With PBE+D3(BJ), we obtain for WSSe (P-3m1) a unit-cell parameter a of 3.216 angstrom and a unit-cell parameter c of 12.47 angstrom.